Computed values

* splitting of Ru(CO)2* into co-products Ru(CO)* and CO* on the (10-11) face of ruthenium: harmonic transition-state theory on r2SCAN+rVV10//rev-vdW-DF2 (remark: the same calculation in rev-vdW-DF2 missed its lab check on barriers) lg(k_fwd/s⁻¹) at 200 °C 8.7, lg(k_fwd/s⁻¹) at 300 °C 9.5, lg(k_fwd/s⁻¹) at 400 °C 10.1, log10 of the reverse rate coefficient in s⁻¹ per surface site at 300 °C, for unit coverages of the reacting species 9.0
* dissociation of adsorbed SiCl2OCH(CH3)2 into adsorbed CH3CH(CH3)O and SiCl2 on the Si-terminated C54 TiSi2(111) surface: harmonic transition-state theory on RPBE//rev-vdW-DF2 lg(k_fwd/s⁻¹) at 200 °C 7.5, lg(k_fwd/s⁻¹) at 300 °C 8.5, lg(k_fwd/s⁻¹) at 400 °C 9.2, log10 of the reverse rate coefficient in s⁻¹ per surface site at 300 °C, for unit coverages of the reacting species 11.9
* MoCl4* → MoCl3* + Cl* on Mo(110) already carrying 3.6 × 10¹⁴ C2H5/cm², slab area 1.12 × 10⁻¹⁴ cm² per cell: harmonic transition-state theory on r2SCAN+rVV10//rev-vdW-DF2 (remark: the same calculation in rev-vdW-DF2 missed its lab check on clean surfaces' barriers; it may split as it lands; may be too fast, as any rise to the separated fragments isn't counted; further bonds break past the saddle) lg(k_fwd/s⁻¹) at 200 °C 10.0, lg(k_fwd/s⁻¹) at 300 °C 10.4, lg(k_fwd/s⁻¹) at 400 °C 10.7
* N2H4* dissociation to 2 NH2* on Ir(211): harmonic transition-state theory on RPBE//rev-vdW-DF2 lg(k_fwd/s⁻¹) at 200 °C 12.8, lg(k_fwd/s⁻¹) at 300 °C 12.9, lg(k_fwd/s⁻¹) at 400 °C 13.1, log10 of the reverse rate coefficient in s⁻¹ per surface site at 300 °C, for unit coverages of the reacting species -9.1, log10 of the reaction probability per gas-surface collision at 300 °C 0.0
* the reaction Rh(acac)(cod)* → Rh(CH3C(O)CHC(CH2)O)(cod)* + H* on Rh(111) precovered with 2.5 CH3 per nm², 1.57 nm² cell, acac: acetylacetonate, cod: 1,5-cyclooctadiene: harmonic transition-state theory on r2SCAN+rVV10//rev-vdW-DF2 (remark: the same calculation in rev-vdW-DF2 missed its lab check on clean surfaces' barriers; the layer rearranges into a higher form than its reference, and a lower one may exist; the search may have missed a lower arrangement of the layer; the slab's lower magnetic state isn't used; may be too fast, as any rise to the separated fragments isn't counted) lg(k_fwd/s⁻¹) at 200 °C 9.6, lg(k_fwd/s⁻¹) at 300 °C 10.2, lg(k_fwd/s⁻¹) at 400 °C 10.6
* reaction Al(dmap)I* → AlI* + dmap* on Al-terminated θ-CuAl2(001), dmap: 1-dimethylamino-2-propoxide: harmonic transition-state theory on rev-vdW-DF2 (remark: this method missed its lab check on barriers; DFT didn't follow the whole path) lg(k_fwd/s⁻¹) at 200 °C 0.4, lg(k_fwd/s⁻¹) at 300 °C 2.6, lg(k_fwd/s⁻¹) at 400 °C 4.1, log10 of the reverse rate coefficient in s⁻¹ per surface site at 300 °C, for unit coverages of the reacting species 4.9
* surface reaction WO2Cl2* + Si* ⟶ WO2Cl* + SiCl* on the W(110) slab: harmonic transition-state theory on RPBE//rev-vdW-DF2 (remark: a pose with a barely broken bond is lower) common logarithm of the rate constant of the forward reaction in s⁻¹ per site, at 200 °C and unit coverages 10.1, common logarithm of the rate constant of the forward reaction in s⁻¹ per site, at 300 °C and unit coverages 10.6, common logarithm of the rate constant of the forward reaction in s⁻¹ per site, at 400 °C and unit coverages 10.9
* bond cleavage in MoO2(NH2)* yielding MoO2(NH)* and H* on the Mo/N-terminated (001) facet of β-phase Mo2N: harmonic transition-state theory on r2SCAN+rVV10//rev-vdW-DF2 (remark: the same calculation in rev-vdW-DF2 missed its lab check on barriers) lg(k_fwd/s⁻¹) at 200 °C 0.9, lg(k_fwd/s⁻¹) at 300 °C 3.1, lg(k_fwd/s⁻¹) at 400 °C 4.7, log10 of the reverse rate coefficient in s⁻¹ per surface site at 300 °C, for unit coverages of the reacting species 2.3